Crystal	Space group	Case	Theory	Remark	Result
orthorhombic Li4Ca(BO3)2	Pnnm, No. 58	electron trapped by its own lattice distortion	r2SCAN meta-GGA	-	trapping energy 0.70 eV; level below conduction band 2.94 eV; distortion energy 2.24 eV
γ-germanium(IV) nitride	Fd-3m, No. 227	electron trapped by its own lattice distortion	r2SCAN meta-GGA	no self-trapped carrier was found	trapping energy 0.00 eV